With r²SCAN+rVV10, an upper bound, we obtain for γ-Ag3IS a barrier to reversing the polarisation of 17.2 meV per atom.
With DFT (r2SCAN), we obtain for AlCaInS4 [I-4] a largest coupling of a longitudinal thickness vibration of 11.1 %, a largest longitudinal piezoelectric strain coefficient of 38.4 pC/N, a largest longitudinal piezoelectric stress coefficient of 0.87 C/m², a largest transverse coefficient e31,f of a clamped film of 1.65 C/m², a largest longitudinal piezoelectric voltage coefficient of 239.0 mV m/N and a largest harvesting figure e31,f²/ε of 18.4 GPa.